DFT results

- orthorhombic Ge2 Nb1 Ti1 (space group No. 65), under 5 GPa pressure: DFT (PBE) DOS within ~0.2 eV of EF 0.529 states/eV per atom, mean magnitude of the group velocity on the Fermi surface 4.195 10⁵ m/s
- orthorhombic Ba1 O6 Ru2 Sr1 (space group No. 44), (001) biaxial strain, ε = -2.4%: DFT (PBE) DOS within ~0.2 eV of EF 0.410 states/eV per atom, spin polarisation near the Fermi level -32.51 %, maximum local spin moment 1.308 Bohr magnetons, energy relative to the unstrained structure 14.00 meV atom⁻¹, mean in-plane stress (negative in compression) -7.239 GPa
- tetragonal Ca1 Mn1 Se2 (space group No. 141): HSE06 hybrid DFT computed direct band gap 2.916 eV, maximum local spin moment 4.541 Bohr magnetons
- InGaN2 (space group P3m1): DFT (PBEsol) C33 309.5 GPa, C44 59.83 GPa
- rhombohedral Cd1 Mg1 O6 Sn2 (space group No. 146): PW91 harmonic average of the effective mass of holes over crystal directions 2.360 m₀
- Hg2O (space group Pn-3m): DFT (PBEsol) (remark: doubtful) DOS within ~0.2 eV of EF 0.219 states/eV per atom
- Cs2Au2I3Cl3 (space group Fmm2): PET-OMAD-S+D3(BJ) (machine-learned potential) volume 32.2 Å3/atom
- orthorhombic Al2 As1 Ga2 Sb3 (space group No. 42): PET-OMat-S (machine-learned potential) volume 28.4 Å3/atom